| Compound | Symmetry | Method | Result | lab value |
|---|---|---|---|---|
| Y2Co15Zn2 | R-3m | DFT-r2SCAN | heat of formation -0.07 eV/atom | - |
| Cs2RbYF6 | P21/c | DFT-r2SCAN | total magnetic moment per atom 0.00 Bohr magnetons per atom | - |
| AsI3 | Pnma | r2SCAN+rVV10 | calculated density 4.77 g/cm^3; energy above the convex hull of competing phases 30 meV/atom; atomisation energy per atom 2.02 eV/atom | AsI3 (R-3): cohesive energy = 1.76 eV per atom (heats of formation); AsI3 (hexagonal, R-3): density = 4.73 g/cm³ (298 K) |
| Sb$_2$PoO$_2$ | C2/m | r2SCAN+rVV10 | mean atomic volume 20.0 A^3/atom | - |